Compound & Space group & System & Theory & Result \\
\hline
Co2NiPt2CuAl6 & #25 & - & MACE-MPA-0 (machine-learned potential) & average volume per atom 12.9 A^3/atom \\
GaAl2PAs2 & #156 & +0.75% uniaxial strain along [0001] & LDA & me* 0.08 mₑ \\
TiTaMo4 & #38 & - & PET-OMat-S (machine-learned potential) & E_f -0.11 eV atom⁻¹ \\
LiCuIn2Se4 & #82 & -1.5% biaxial strain in the (001) plane, other dimensions held & PBEsol & me* 0.08 mₑ \\
AsMnO3 & I4mm & - & PBE & magnetic moment per atom 0.18 μ_B/atom \\
SrNi2Mn2O8 & #148 & - & PBE+U & magnetic moment per atom 0.00 μ_B/atom \\
CrBiMoSb3 & Pm & - & PBEsol & density of states within about 0.2 eV of the Fermi energy 0.829 states/eV per atom; spin polarisation of the electronic states near the Fermi level -22.19 %; largest on-site spin moment 2.596 Bohr magnetons \\
GaAl5P6 & Cm & +1% biaxial strain in the (100) plane & PBEsol & maximum first-shell Al–neighbour separation r_max 2.378 angstrom; strain component in the direction normal to (100) -1.027 % \\